PrPt₅ intermetallic in P6/mmm, hexagonal by r2SCAN -> ρλ along the worst axis 14.3 ×10⁻¹⁶ Ω m²
C₂H₉GaN₂ in Cc, monoclinic by r2SCAN+rVV10 -> m*_DOS (electrons) 4.0 m_e, effective density of states in the conduction band at room temperature 2e+20 per cm³, energy distance from the lowest conduction band to the next 0.15 eV, hole effective mass m_h* 1.9 m_e, m_h* (DOS) 4.2 m_e, hole effective density of states (Nv) at room temperature 2.1e+20 per cm³
Y5ScSe6 in C2/m by r2SCAN -> shear modulus G 37.0 GPa, Young's modulus 96.7 GPa, transverse contraction ratio 0.31, D_calc 5.72 g/cc, bulk modulus 84.3 GPa, universal anisotropy 3.8
matlockite-type europium oxide chloride by r2SCAN -> Eu-5d N(E_F) per eV per Eu atom 0.019, Eu-4f N(E_F) per eV per Eu atom 0.59, O-2p N(E_F) per eV per O atom 0.096, Cl-3p N(E_F) per eV per Cl atom 0.011
Ba₂Cu₂GaF₁₂ (barium copper gallium fluoride) in P-1, triclinic by r2SCAN -> B_0 66 GPa
RbCaTmBr6 in P-31c by r2SCAN+rVV10 -> Tm–Br nearest-neighbor distance 2.76 Å, Ca–Br nearest-neighbor distance 2.88 Å, Rb–Br nearest-neighbor distance 3.37 Å
Sc₄MgAg₅ intermetallic in P4/mmm, tetragonal by r2SCAN -> ΔH_f -0.3 eV atom⁻¹
C₆H₈N₁₂Zn in P-1, triclinic by r2SCAN+rVV10 -> first-order pressure coefficient of the electronic gap -48.1 meV/GPa, calculated band gap volume deformation potential 0.79 eV, calculated dE_g^dir/d ln V 0.78 eV, bulk modulus 16.5 GPa